Simulation summary

Zr6AgGa (#200) by GGA-PBEsol => volume per atom 20.2 Å³ per atom
BaTl2O2 (#166) by SevenNet-0+D3(BJ) (machine-learned potential) => volume per atom 23.1 Å³ per atom
Cd2ZnS2Te (#44) by GGA-PBEsol => volume per atom 25.6 Å³ per atom
Y3CoTe (P21/m) by GGA-PBEsol => volume per atom 24.8 Å³ per atom